α-Al2O3, zirconium substituting for aluminum, charge +1, atom: Al with 6 O at 1.81 to 2.01 Å, 2.9 Å from the defect; r²SCAN ΔSCF (remark: such values missed their lab check, which had only other elements); binding-energy shift of the Al 2p photoemission peak from its position in the defect-free material 0.48 eV; initial-state contribution to the Al 2p core-level shift relative to the perfect crystal 0.51 eV; ΔE_B(Al 2p) due to final-state effects (vs. the pristine host) -0.03 eV
reactant complex of the gas-phase reaction Si(CH3)3(NHSi(CH3)3) + Si(NH2)(OSiH3)3 → Si(CH3)3(NHSi(OSiH3)3) + Si(CH3)3(NH2), singlet; second reactant: a molecular model of an amino group on oxide; surface modeled: silicon oxynitride; r²SCAN-D4//ωB97X-D3(BJ) (remark: not checked against measurements); enthalpy at 298 K with respect to the infinitely separated reactants -31.4 kJ/mol
dissociation step *CHCHCHCHC → *CHCHCH + *CHC on the (110) facet of NiAl terminated by both Al and Ni; r²SCAN+rVV10//rev-vdW-DF2 (remark: the same calculation in rev-vdW-DF2 missed its lab check); intrinsic activation energy of the surface step, from the adsorbed reactant 1.24 eV
the aqueous cleavage of the Si-Ge bond of SiH2F-GeH3 (a cluster model of SiGe) by HF, 3 further explicit waters, etchant at 1 mol/L, associative path; LC-ωPBE-D3(BJ)/SMD//B3LYP-D4 (remark: this method missed its lab check); relative free energy of the product complex (PC) at 25 °C, with the sum of the isolated reactants set to zero -68.3 kJ/mol
beta-Si3N4 (P63/m, hexagonal), carbon substituting for silicon, in its lowest form at each charge; DD-r²SCAN (remark: not checked against measurements); relaxation volume in charge state 0 -11.1 Å³; formation energy sensitivity to equibiaxial tensile strain in the (001) plane for the defect with charge 0, ∂E_form/∂ε 289 meV/%; lowest slope of formation energy vs. tensile strain among defect orientations, uniaxial stress along [100], charge 0 66 meV/%; strain sensitivity of the defect formation energy under [100] uniaxial tensile stress, signed maximum over orientations (q = 0) 96 meV/%
Ru + Pt system (two neutral atoms in free space), lowest electronic state found, head-on collision, by centre-of-mass energy; scalar-relativistic Hartree-Fock (remark: not checked against measurements); distance of closest approach at 300 eV 0.965 Å; distance of closest approach at 1000 eV 0.734 Å; distance of closest approach at 3000 eV 0.539 Å
the reaction CH2CHC(CCH)CHC* + O* → CHCHC(CCH)CHC* + OH* on Ru(10-15); RPBE//rev-vdW-DF2; E_a relative to separately adsorbed reactants 1.84 eV
Ge(100)-(2×1), with one H on each dimer atom, ordered monolayer of the alkene C14H28 (Ge-H* + R-CH=CH2 → Ge-CH2CH2R*, R = dodecyl), 3.13 molecules per nm², 1 per cell; rev-vdW-DF2 (remark: this kind of calculation missed its lab check); film thickness from the topmost atom of the uncoated substrate to the topmost atom of the monolayer, ignoring hydrogen 10.4 Å